Simulation summary

trigonal MnNi₃Ga₂ (space group No. 164), (10-10) face, t_film = 3.5 Å / HSE06 / E_vac − EF 4.33 eV
rhombohedral La₂Pd₆B (space group No. 166), (0001) face, t_film = 20.5 Å / HSE06 (remark: doubtful: it includes the strain energy of another functional's geometry) / γ_surf 0.90 J m⁻²
monoclinic CsZnInP₂ (space group No. 12), (010) face, t_film = 8.3 Å / HISS+SOC / E_vac − E_VBM 4.22 eV
hexagonal Y₃PtPd₂In₃ (space group No. 189) / HSE06 / computed band gap 0.00 eV
hexagonal Pd₂Sn (space group No. 189) / r2SCAN-L (remark: doubtful: it includes the strain energy of another functional's geometry) / E_f -0.48 eV per atom
tetragonal Cs₂TiClBr₅ (space group No. 107) / PET-OMat-S+D3(BJ) (machine-learned potential) / average volume per atom 33.6 Å^3/atom
monoclinic ordered Ga₀.₃₇₅Al₀.₆₂₅As (space group No. 6), Cd-on-Al substitution (site 2 of 5), 1 out of 10 / r2SCAN+rVV10 / energy of substitution 1.74 eV
omega-titanium, (10-11) face, t_film = 15.9 Å / r2SCAN+rVV10 / E_vac − EF 4.11 eV; vs observed: Ti (P63/mmc): work function 4.3 eV (approximate value)
tetragonal WMn₂Si (space group No. 123) / BLYP / computed energy of the lowest unoccupied state relative to the highest occupied state 0.000 eV
hexagonal SrCaNI (space group No. 186) / vdW-DF2 / computed width of the largest electronic gap close to EF 2.306 eV / computed energy of the lowest unoccupied state relative to the highest occupied state 2.306 eV
monoclinic AuAgSn₂ (space group No. 11) / PBEsol / a 5.666 angstrom / lattice constant b 4.303 angstrom / lattice parameter c 7.507 angstrom / mass per unit volume 10.50 g/cm3 / avg. NN distance rNN 2.848 angstrom / lattice angle β of the conventional cell 110.5 °
Cs2PdH4 (space group P42/mnm), (100) surface, 9.2 Å film / WC / conduction band minimum below the vacuum level 0.91 eV
AlVO4 (space group C2/m), Sn substituting for V, 1 in 6 / PBEsol / energy of substitution 5.31 eV
cubic TiNbFe₄ (space group No. 216), Cu-on-Fe substitution, 1 out of 16 / r2SCAN (remark: doubtful) / a 6.852 angstrom / average distance from the impurity site to the 6 nearest atoms 2.454 angstrom / relative change in mean atomic volume -0.189 %
tetragonal K₂MgGeS₄ (space group No. 121), (100) face, t_film = 7.6 Å / r2SCAN / conduction band minimum below the vacuum level 2.93 eV
Ba2MgCu2 (space group P4/mbm), Mn substituting for Cu, 12.5% Mn / LDA / density of states within about 0.4 eV of the Fermi energy 0.785 states/eV per atom / spin polarisation near the Fermi level -15.69 % / total magnetization of the cell 3.887 μB / largest on-site spin moment 4.136 μB
rhombohedral LaAgSeTe (space group No. 166), (11-20) face, t_film = 7.1 Å / HSE06 / avg. NN distance rNN 2.827 angstrom / height difference between the highest and lowest nuclei in the film 5.295 angstrom / shortest interatomic distance d_min 2.770 angstrom
orthorhombic ScVSb (space group No. 62), (100) face, t_film = 10.7 Å / r2SCAN (remark: doubtful) / magnetization M 0.51 Bohr magnetons per atom
orthorhombic WRhPt₃Ni (space group No. 63), (110) face, t_film = 8.1 Å / TM / computed band gap 0.00 eV
tetragonal NaLiSeO₄ (space group No. 82), (100) face, t_film = 10.5 Å / r2SCAN / γ_surf 0.36 J m⁻²
Ga5NAs4 (space group Imm2), neutral Ga vacancy (next to 1 N), 30-atom cell, from the pure elements / r2SCAN / defect formation energy 3.49 eV
tetragonal YNi₄As₂ (space group No. 136), (001) face, t_film = 3.7 Å / SOGGA (remark: doubtful: it includes the strain energy of another functional's geometry) / γ_surf 1.78 J m⁻²
iron orthovanadate-IV, (001) face, t_film = 9.5 Å / LDA (remark: not the ground state; doubtful: it includes the strain energy of another functional's geometry) / γ_surf 1.24 J m⁻²
trigonal MgZn₅Se₄Te₂ (space group No. 157) / HSE06 / average volume per atom 25.6 Å^3/atom
Zr2TiNbN4 (space group P4mm) / PBEsol / E_f -1.70 eV per atom
monoclinic CuAlSSe (space group No. 9) / HSE06 / a 7.760 angstrom / lattice constant b 7.761 angstrom / lattice parameter c 6.597 angstrom / mass per unit volume 4.136 g/cm3 / avg. NN distance rNN 2.313 angstrom / lattice angle β of the conventional cell 125.5 °
trigonal TiPt₂Se₃Te₃ (space group No. 156), neutral Ti-on-Te antisite defect (site 3 of 3), simulation box of 36 atoms / r2SCAN+D3(BJ) / mean radial displacement of the defect's first coordination shell (positive outward) -0.091 angstrom / maximum displacement of a host atom from its unrelaxed position 0.156 angstrom
hexagonal La₃RhPt₂Sn₃ (space group No. 189), (10-10) face, t_film = 13.1 Å / r2SCAN+SOC / E_vac − EF 2.74 eV
rhombohedral SnGe₄SSe₄ (space group No. 160) / LDA / computed width of the largest electronic gap close to EF 0.265 eV / computed energy of the lowest unoccupied state relative to the highest occupied state 0.265 eV
TiTaNbIr (space group F-43m) / SevenNet-0 (machine-learned potential) / longitudinal wave speed cL in a polycrystal 4.569 km/s / polycrystalline transverse sound velocity 1.361 km/s / Debye temperature from elastic constants 181.2 K
hexagonal La₆IrSn₂ (space group No. 189), (10-10) face, t_film = 14.7 Å / r2SCAN / E_vac − EF 2.50 eV
orthorhombic MoVSe₄ (space group No. 51), Bi-on-Se substitution (next to 1 Mo and 2 V), 1 out of 16 / rVV10 / energy of substitution 1.64 eV